DFT results

ωB97M-V/SMD//B3LYP-D4 run on second transition state in the aqueous cleavage of the Ge-Ge bond of Ge(GeH3)(OH)2-GeH3 (a cluster model of germanium) by F⁻, 4 further explicit waters, etchant at 1 mol/L, associative path; at this point: Ge-Ge breaks finished: Wiberg bond order between the central Ge and the leaving Ge = 0.11, intrinsic atomic orbital partial charge on the central germanium atom = 1.35 e, IAO charge on the leaving Ge = -0.38 e